Simulation summary

When PbSnTe2 (R3m) is calculated with r2SCAN, the wavenumber of the lowest-lying optical phonon at the Brillouin zone centre (negative if imaginary) is 39.39 1/cm.
When KGe2H3O5 (P1) is calculated with PBEsol, the wavenumber of the lowest-lying optical phonon at the Brillouin zone centre (negative if imaginary) is 51.44 1/cm, the relative permittivity εr (electronic contribution, averaged over directions) is 2.907 and the orientationally averaged refractive index in the long-wavelength limit is 1.705.
We ran r2SCAN on Nb3V2Cr (Cmmm) ((001) biaxial strain, ε = +3.6%) and found that its wavenumber of the lowest-lying optical phonon at the Brillouin zone centre (negative if imaginary) is 117.7 1/cm.
We ran MACE-MPA-0 (machine-learned potential) on VPdGe (P-62m) (remark: not the ground state; doubtful: it relaxed to a cell whose proportions differ from the given one's by over 8%) and found that its wavenumber of the lowest-lying optical phonon at the Brillouin zone centre (negative if imaginary) is 79.24 1/cm.